Simulation summary

formula; case; method; remark; reactive adsorption energy from the gas (negative if exothermic) [eV]
C2H2 adsorbed on Si(100)-(2×1), with one H on each dimer atom; coverage 0.85 per nm², reacted: 2 of its C on 1 Si, inserted into a surface bond, and in the surface 1 Si-Si bond opened; RPBE-D3//r²SCAN+rVV10; "not checked against measurements; other products may be lower"; -1.92
C2H4 adsorbate on a dried a-SiO2 slab with strained, exposed Si and 1.4 free OH groups/nm²; coverage 0.69 per nm², reacted: 1 of its C on 1 Si, 1 of its C on 1 O, inserted into a surface bond, and in the surface 1 Si-O bond opened; r²SCAN+rVV10; "this method missed its lab check; one small patch, and a learned potential made the glass; the surface is metastable, as it has a lower form; other products may be lower"; -1.69